First-principles data

crystal & system & functional & remark & result \\
\hline
amorphous-state AlOF & ligand transfer F* + AlCl2(CH3) → Cl* + AlFCl(CH3), which hands Cl to a top Al atom (originally bonded to 4 F and 2 O), lateral cell area of 1.39 nm² & r2SCAN+rVV10 & one site of one small amorphous model; the starting site has a lower form & zero-point correction to the activation barrier from the adsorbed state 0.01 eV; ΔZPE of the transition state relative to the separated reactants 0.06 eV; zero-point correction to the adsorption energy before reaction 0.05 eV; ZPVE correction to ΔE$_{rxn}$ (separated products relative to separated reactants) -0.01 eV \\
hydroxylated m-HfO$_2$($\bar{1}$11) with 2.3 terminal and 2.3 bridging OH per nm² & reaction O-InMe2* + H2O → O-InMe(OH)* + CH4 (co-reactant's ligand exchange; following O-H* + InMe3 → O-InMe2* + CH4; the grafted In is bonded to one O and one OH of the surface), periodic cell with a 1.31 nm² cross section & r2SCAN+rVV10 & - & zero-point energy correction to the activation barrier from the adsorbed state -0.11 eV; ΔZPE (separated reactants → transition state) 0.00 eV; zero-point energy correction to the adsorption energy before reaction 0.11 eV; ZPE contribution to ΔE$_{rxn}$ (separated products relative to separated reactants) 0.07 eV \\
otherwise clean InN(11-20) & reaction NH3(g) + CH3* → NH2* + CH4(g) (exchange with a surface group; the molecule's H atom bonds to the surface group's C atom, and the rest of the molecule stays on the surface) at a surface In atom, a neighbouring N bears H, 1.40 nm² cell & r2SCAN+rVV10 & - & zero-point energy correction to the activation energy from the adsorbed state -0.16 eV; ZPE(TS) − ZPE(separated reactants) -0.05 eV; zero-point energy correction to the adsorption energy before reaction 0.12 eV; ZPE(separated products) − ZPE(separated reactants) 0.02 eV \\
clean Ge(111)-(2×2) with adatoms & reaction PCl3(g) → PCl2* + Cl* (dissociative adsorption; PCl2 goes to the Ge adatom and Cl to the Ge rest atom) at an adatom and the nearest rest atom (bare Ge and bare Ge), 1.66 nm² slab cell & r2SCAN+rVV10 & - & zero-point energy correction to the activation energy from the adsorbed state 0.00 eV; ZPE(TS) − ZPE(separated reactants) 0.01 eV; zero-point energy correction to the adsorption energy before reaction 0.01 eV; ZPE correction to the reaction energy, separated reactants → product 0.03 eV \\
otherwise clean GaN(10$\bar{1}$0) surface with a lone Si atom in the nearest same-kind top site that isn't bonded to the site & reaction NH3(g) + CH3* → NH2* + CH4(g) (exchange with a surface group; the molecule's H atom bonds to the surface group's C atom, and the rest of the molecule stays on the surface) at a surface Ga atom, H adsorbed on a neighbouring N atom, 1.32 nm² slab cell & r2SCAN+rVV10 & its electronic state is in doubt & zero-point energy correction to the activation energy from the adsorbed state -0.14 eV; ZPE(TS) − ZPE(separated reactants) 0.00 eV \\
bare Si(100), with buckled dimers (p(2×2)) & reaction SiCl3* → SiCl2* + Cl* (further dissociation; following Si2Cl6 → SiCl3* + SiCl3*; the grafted Si is bonded to one Si of the surface; SiCl3 = trichlorosilyl), 1.18 nm² slab cell & r2SCAN+rVV10 & - & zero-point energy difference between transition state and initial state -0.03 eV; zero-point energy correction to the reaction energy 0.00 eV \\
clean α-Al$_2$O$_3$(0001) & ligand transfer O* + TiF4 → O-TiF3* + F*, which hands F to a top Al atom (originally bonded to 3 O), lateral cell area of 1.37 nm² & r2SCAN+rVV10 & - & zero-point correction to the activation barrier from the adsorbed state -0.02 eV; ΔZPE of the transition state relative to the separated reactants 0.04 eV; zero-point correction to the adsorption energy before reaction 0.06 eV; ZPE correction to the reaction energy (separated reactants → product) 0.04 eV \\
(110) surface of tantalum carrying 3.3 F per nm² on the terrace & etch step *TaO + *F → TaOF(g) (the Ta is an adatom, and takes F from the terrace), lateral cell area of 1.23 nm² & r2SCAN+rVV10 & - & ΔZPE‡ -0.01 eV; zero-point energy correction to the reaction energy, products separated -0.02 eV \\
diamond(001)-2×1 with the rest of the surface covered by H & reaction NH3(g) → NH2* + H* (dissociative adsorption) at the two atoms of one dimer (bare C and bare C), 1.01 nm² slab cell & r2SCAN+rVV10 & - & zero-point energy correction to the activation energy from the adsorbed state 0.05 eV; ZPE(TS) − ZPE(separated reactants) 0.08 eV; zero-point energy correction to the adsorption energy before reaction 0.03 eV; ZPE correction to the reaction energy, separated reactants → product 0.15 eV \\
SiO$_2$(101) (α-cristobalite, 4.9 single silanols/nm²) & reaction Zn-O-H* + SiH(NMe2)3 → Zn-O-SiH(NMe2)2* + HNMe2 (next cycle's ligand exchange; following O-H* + ZnMe2 → O-ZnMe* + CH4 and then O-ZnMe* + H2O → O-Zn(OH)* + CH4; the grafted Zn is bonded to one O and one OH of the surface), periodic cell with a 1.63 nm² cross section & r2SCAN+rVV10 & other bonds change too; the reference surface relaxed to a lower form & zero-point energy correction to the activation barrier from the adsorbed state 0.11 eV \\
adsorbate-free GaAs(110) & etch step *AsH2 + *AsH → *As + AsH3(g) (AsH3 forming from AsH2 and a neighbouring AsH; once the site has reacted with 3 HF), periodic slab with a lateral area of 1.35 nm² & r2SCAN+rVV10 & the initial surface may have a lower form; the reference surface relaxed to a lower form; the saddle covers only a later part of the step & zero-point energy change from initial to transition state -0.10 eV \\
Si$_{0.5}$Ge$_{0.5}$(100)-(2×1), with one Cl on each dimer atom & etch step (*Si)SiCl3 + Cl(g) → *Si• + SiCl4(g) (Cl• breaking the last Si-Si back bond; once the site has reacted with 2 Cl2), starting bonds around one Si of the site, in Å: r(Si–Cl) = 2.05, 2.06 and 2.06, r(Si–Si) = 2.46, lateral cell area 1.22 nm² & r2SCAN+rVV10 & includes the strain of a crowded layer; one random arrangement of the alloy & zero-point correction to the activation barrier from the adsorbed state -0.01 eV \\
Ni(111) clean surface & reaction Ti(NMe2)4 → Ti(NMe2)3* + NMe2* (dissociative adsorption), 0.83 nm² slab cell & r2SCAN+rVV10 & crowded by its periodic images & zero-point energy correction to the activation energy from the adsorbed state -0.03 eV; ZPE(TS) − ZPE(separated reactants) -0.03 eV \\
otherwise clean GaN(10$\bar{1}$0) surface & reaction N2H4(g) + C2H5* → N2H3* + C2H6(g) (exchange with a surface group; the molecule's H atom bonds to the surface group's C atom, and the rest of the molecule stays on the surface) at a surface Ga atom, H adsorbed on a neighbouring N atom, 1.32 nm² slab cell & r2SCAN+rVV10 & - & zero-point energy correction to the activation energy from the adsorbed state -0.13 eV; ZPE(TS) − ZPE(separated reactants) -0.06 eV; zero-point energy correction to the adsorption energy before reaction 0.08 eV; ZPE(separated products) − ZPE(separated reactants) 0.01 eV \\
(110)-oriented rutile TiO$_2$ whose chlorinated surface holds 2.6 terminal and 2.6 bridging Cl ligands per square nanometre & etch step *TiCl + HF(g) → *TiCl-F + H (on 1 O) (HF splitting its H-F bond), lateral cell area of 1.15 nm² & r2SCAN+rVV10 & includes the strain of a crowded layer; sensitive to the slab's thickness; the saddle covers only a later part of the step; the saddle may be that of another motion & zero-point correction to the activation barrier from the adsorbed state 0.01 eV; ΔZPE of the transition state relative to the separated reactants 0.07 eV \\
otherwise clean InAs(110) surface & reaction PH3(g) + CH3* → PH2* + CH4(g) (exchange with a surface group; the molecule's H atom bonds to the surface group's C atom, and the rest of the molecule stays on the surface) at a surface In atom, H adsorbed on a neighbouring As atom, 1.57 nm² slab cell & r2SCAN+rVV10 & - & zero-point energy correction to the activation energy from the adsorbed state -0.08 eV; ZPE(TS) − ZPE(separated reactants) -0.02 eV; zero-point energy correction to the adsorption energy before reaction 0.06 eV; ZPE(separated products) − ZPE(separated reactants) 0.06 eV \\